Calculated properties

K$_{4}$GaBr$_{5}$ (space group I4)
functional: PET-MAD-S 1.6 (machine-learned potential)
modulus of rigidity (Hill average): 7.83 GPa
isotropic Young's modulus in the Voigt–Reuss–Hill (VRH) scheme: 19.90 GPa
C$_{11}$: 31.32 GPa
C$_{12}$: 7.49 GPa
C$_{13}$: 4.49 GPa
C$_{33}$: 34.70 GPa

TiIr2Al (space group I4/mmm)
functional: PET-OMat-S (machine-learned potential)
ΔE$_{f}$: -0.97 eV atom⁻¹

Mg2PtZn (space group P4/mmm)
functional: hybrid DFT (HSE06)
average DOS within approximately ±0.2 eV of the Fermi level: 0.267 states/eV per atom
modulus of rigidity (Hill average): 34.17 GPa
isotropic Young's modulus in the Voigt–Reuss–Hill (VRH) scheme: 90.98 GPa
Voigt-Reuss-Hill Poisson ratio ν$_{VRH}$: 0.331
longitudinal sound speed in the polycrystalline material: 4.155 km/s
transverse elastic wave velocity in the polycrystal: 2.087 km/s

MgAs$_{2}$ (space group I4$_{1}$22)
functional: PET-OMat-S+D3(BJ) (machine-learned potential)
ΔE$_{f}$: -0.26 eV atom⁻¹

Mo2C (space group P-3m1)
functional: optB88-vdW
average DOS within approximately ±0.2 eV of the Fermi level: 0.507 states/eV per atom
mean magnitude of the group velocity on the Fermi surface: 6.081 10⁵ m/s

HgZn$_{3}$Se$_{2}$Te$_{2}$ (space group Pm)
functional: PET-OMat-S (machine-learned potential)
lowest zone-centre optic mode frequency (negative when imaginary): 23.97 cm-1

KInS (space group P2$_{1}$/m)
functional: hybrid DFT (HSE06)
remark: without LO-TO splitting
highest phonon wavenumber at q = 0 (without LO–TO splitting): 218 cm-1

CaSn$_{2}$S$_{3}$ (space group I4/mmm)
functional: PET-OMAD-S (machine-learned potential)
bulk elastic modulus: 58 GPa